{"formula": "TaTi3Si4", "sg": "Pmmm", "xc": "r²SCAN", "mean density of states in a window of roughly ±0.2 eV centred on E_F [states/eV per atom]": 0.528}
{"formula": "nickel", "sg": "I4/mmm", "xc": "GGA-PBE", "mean density of states in a window of roughly ±0.2 eV centred on E_F [states/eV per atom]": 1.379, "Fermi-surface average of v_F [10⁵ m/s]": 3.264, "spin polarisation in the vicinity of the Fermi level [%]": -72.03, "max. atomic spin moment m_s [μB]": 0.671, "measured": "Ni (fcc, Fm-3m): ordered moment 0.6 μB (for Ni, 0 K, neutron diffraction)"}
{"formula": "Ti6IrAg", "sg": "Pm-3", "xc": "revPBE", "mean density of states in a window of roughly ±0.2 eV centred on E_F [states/eV per atom]": 1.301}
{"formula": "ordered W0.4Mo0.6", "sg": "C2/m", "xc": "optB86b-vdW", "mean density of states in a window of roughly ±0.2 eV centred on E_F [states/eV per atom]": 0.580}
{"formula": "Na6CS", "sg": "P-6m2", "case": "on the lattice of Na6CSe", "xc": "GGA-PBE", "mean density of states in a window of roughly ±0.2 eV centred on E_F [states/eV per atom]": 0.243}
{"formula": "MnNiS2", "sg": "R-3m", "xc": "GGA-PBEsol", "remark": "doubtful", "mean density of states in a window of roughly ±0.2 eV centred on E_F [states/eV per atom]": 0.316, "Fermi-surface average of v_F [10⁵ m/s]": 4.029, "spin polarisation in the vicinity of the Fermi level [%]": 55.73, "max. atomic spin moment m_s [μB]": 3.611}
{"formula": "WTa2", "sg": "P-3m1", "xc": "GGA-PBEsol", "mean density of states in a window of roughly ±0.2 eV centred on E_F [states/eV per atom]": 1.102}
{"formula": "Li2ScTaS4", "sg": "P2/m", "case": "+3% uniaxial strain along [010]", "xc": "optB88-vdW", "mean density of states in a window of roughly ±0.2 eV centred on E_F [states/eV per atom]": 0.379}
{"formula": "Heusler MnPd2Ge", "sg": "Fm-3m", "case": "-1.5% biaxial strain in the (001) plane", "xc": "GGA-PBEsol", "mean density of states in a window of roughly ±0.2 eV centred on E_F [states/eV per atom]": 0.506, "Fermi-surface average of v_F [10⁵ m/s]": 5.453, "spin polarisation in the vicinity of the Fermi level [%]": -11.58, "max. atomic spin moment m_s [μB]": 3.758, "E_strain [meV per atom]": -0.329, "average in-plane normal stress (+ tensile, − compressive) [GPa]": 0.094}
{"formula": "Ag2InSn", "sg": "P3m1", "xc": "GGA-PBEsol", "remark": "doubtful", "mean density of states in a window of roughly ±0.2 eV centred on E_F [states/eV per atom]": 0.322}
{"formula": "HfNbN2", "sg": "P3m1", "case": "on the lattice of TiNbN2", "xc": "GGA-PBE", "mean density of states in a window of roughly ±0.2 eV centred on E_F [states/eV per atom]": 0.640, "Fermi-surface average of v_F [10⁵ m/s]": 3.035}
{"formula": "ordered Si0.5Sn0.5", "sg": "P3m1", "case": "-1.5% biaxial strain in the (0001) plane", "xc": "WC", "mean density of states in a window of roughly ±0.2 eV centred on E_F [states/eV per atom]": 0.194}
{"formula": "Ru2Cu3", "sg": "R-3m", "case": "-1.5% biaxial strain in the (0001) plane", "xc": "GGA-PBEsol", "mean density of states in a window of roughly ±0.2 eV centred on E_F [states/eV per atom]": 0.764, "E_strain [meV per atom]": 8.759, "average in-plane normal stress (+ tensile, − compressive) [GPa]": -7.649}
{"formula": "delta-tungsten mononitride", "sg": "P-6m2", "xc": "r²SCAN", "mean density of states in a window of roughly ±0.2 eV centred on E_F [states/eV per atom]": 0.492, "Fermi-surface average of v_F [10⁵ m/s]": 7.316, "G_Hill [GPa]": 181.5, "isotropic Young's modulus in the Voigt–Reuss–Hill (VRH) scheme [GPa]": 473.2, "elastic constant C11 [GPa]": 689.8, "elastic constant C12 [GPa]": 194.3, "measured": "WN (phase not stated): Young's modulus 390 GPa (single crystal)"}
{"formula": "AlB3P4", "sg": "Imm2", "xc": "PBE+D3(BJ)", "remark": "doubtful", "mean density of states in a window of roughly ±0.2 eV centred on E_F [states/eV per atom]": 0.049}
{"formula": "HfZrVSe6", "case": "two-dimensional crystal, +1% biaxial strain in its plane", "xc": "PW91", "mean density of states in a window of roughly ±0.2 eV centred on E_F [states/eV per atom]": 0.643, "spin polarisation in the vicinity of the Fermi level [%]": 35.87, "max. atomic spin moment m_s [μB]": 1.747}
{"formula": "iron(II) bromide", "case": "two-dimensional crystal, on the lattice of FeCl2", "xc": "DFT-LDA", "mean density of states in a window of roughly ±0.2 eV centred on E_F [states/eV per atom]": 0.803, "spin polarisation in the vicinity of the Fermi level [%]": -99.99, "max. atomic spin moment m_s [μB]": 3.417}
{"formula": "CoNi2Al6", "sg": "P-3m1", "case": "on the lattice of CoNi2Si6", "xc": "DFT-LDA", "mean density of states in a window of roughly ±0.2 eV centred on E_F [states/eV per atom]": 0.487}
{"formula": "WSO6", "case": "sheet", "xc": "GGA-PBEsol", "mean density of states in a window of roughly ±0.2 eV centred on E_F [states/eV per atom]": 0.223}
{"formula": "Au3La", "sg": "Fm-3m", "case": "on the lattice of Mg3La", "xc": "vdW-DF-cx", "remark": "doubtful", "mean density of states in a window of roughly ±0.2 eV centred on E_F [states/eV per atom]": 0.330}
{"formula": "ordered Mg0.75Cd0.25", "sg": "Pm-3m", "xc": "GGA-PBEsol", "mean density of states in a window of roughly ±0.2 eV centred on E_F [states/eV per atom]": 0.406, "Fermi-surface average of v_F [10⁵ m/s]": 10.36}
{"formula": "NbWS2Se2", "sg": "P-6m2", "case": "at 2 GPa", "xc": "GFN1-xTB (tight binding)", "mean density of states in a window of roughly ±0.2 eV centred on E_F [states/eV per atom]": 0.821}
{"formula": "tungsten phosphide", "sg": "F-43m", "xc": "GGA-PBE", "mean density of states in a window of roughly ±0.2 eV centred on E_F [states/eV per atom]": 1.412, "Fermi-surface average of v_F [10⁵ m/s]": 3.394, "ΔE relative to the WC-type structure [meV per atom]": 996.9}
{"formula": "indium suboxide", "sg": "Pn-3m", "xc": "revPBE", "mean density of states in a window of roughly ±0.2 eV centred on E_F [states/eV per atom]": 0.564}